Simulation summary

| compound | symmetry | theory | lightness (L*) | CIELAB red-green coordinate a* | b* coordinate in CIELAB colour space | CIELAB chroma |
|---|---|---|---|---|---|---|
| Ta4CuGe | P4/mcc | r2SCAN | 78 | -2 | 1 | 2 |